First-principles data

Compound & Space group & Case & Method & E_strain [meV/atom] & ⟨σ∥⟩ (tension positive) [GPa] \\
\hline
hexagonal CsMgCl3 & P63/mmc & +1% biaxial strain in the (0001) plane, other dimensions held & GGA-PBE & 0.300 & 0.286 \\
YSc2In2N5 & R-3m & -0.5% biaxial strain in the (11-20) plane & MACE-MPA-0 (machine-learned potential) & 0.627 & -1.603 \\